1. Ba7O2H7Cl3 [R3m, No. 160], gap: HSE06, wavelength: 589, thickness: 500: r2SCAN+rVV10 calculated Kane energy parameter of the lowest vertical band-to-band transition 0.01 eV